First-principles data

With HSE06 hybrid DFT, we obtain for TaMo2O6 (P4_2/mnm, no. 136) (remark: without LO-TO splitting) an ω_max(Γ) of 823 cm⁻¹.